First-principles data

DFT-r2SCAN predicts that $\mathrm{Si_{Hf}}$ in o-HfO$_2$ in Pca2$_1$ (charge -1, C1 symmetry, atom: the defect's Si, with 3 O as neighbours) has a single-atom spring constant k$_{max}$ along the stiffest direction with all other atoms clamped of 30.0 eV/Å², an on-site force constant along the intermediate principal axis (all other atoms fixed) of 24.9 eV/Å² and a smallest eigenvalue of the on-site force-constant matrix with all other atoms held fixed of 18.3 eV/Å².
DFT-r2SCAN gives the $\mathrm{Si_{Ga}}$–$\mathrm{Va_{Ga}}$ pair in GaN (charge -1, C1 symmetry, atom: the defect's Si, with 4 N as neighbours) (remark: the defect has a further local mode, which wasn't calculated) a single-atom spring constant k$_{max}$ along the stiffest direction with all other atoms clamped of 38.9 eV/Å², an on-site force constant along the intermediate principal axis (all other atoms fixed) of 27.7 eV/Å² and a smallest eigenvalue of the on-site force-constant matrix with all other atoms held fixed of 25.6 eV/Å².